DFT results

## Cs2BaIn4B4N4 (P-6m2)
r2SCAN+rVV10 results
average surface energy of the equilibrium crystal shape: 0.27 J m-2
largest {hkl} Wulff area fraction: 83 %
Wulff shape flatness: 9.43
elongation of the Wulff shape: 1
sphericity of the Wulff shape: 0.46

## Ba3GaSe5 (C2/m)
r2SCAN+rVV10 results
total magnetic moment per atom: 0.00 Bohr magnetons per atom